First-principles data

We ran r2SCAN on HSE06 geometries on iridium at the hafnium position (IrHf) in monoclinic HfO2 (charge -2, spin 1/2, about C1 symmetry, nucleus: Hf with 7 O at 2.04 to 2.30 Å, 3.59 Å from the atom with the most spin) (remark: this charge is never the stable one) and found that its atomic spin population (Voronoi partitioning) is 0.008 electrons. We ran r2SCAN on HSE06 geometries on rhodium in an interstitial position (Rh_i) in 4H-SiC (4H polytype, charge 0, spin 1/2, about C1 symmetry, nucleus: Si with 4 C at 1.85 to 2.03 Å and 1 Rh at 2.26 Å, 1.97 Å from the atom with the most spin) and found that its atomic spin population (Voronoi partitioning) is 0.002 electrons. When the cobalt–zinc complex (Co_i–Zn_Si) in c-Si (charge -1, spin 1, about C3v symmetry, nucleus: Si with 3 Si at 2.34 Å, 1 Zn at 2.43 Å and 1 Co at 2.65 Å, 2.65 Å from the atom with the most spin, mean of 3 alike) is calculated with DD-PBE0 on HSE06 geometries, the atomic spin population (Voronoi partitioning) is 0.036 electrons.